DFT results

- MoRuRhSi (I4/mmm): DFT-LDA (remark: doubtful: it includes the strain energy of another functional's geometry) mixing enthalpy with respect to P4/mmm MoRu2Si and P4/mmm MoRh2Si -28.68 meV per atom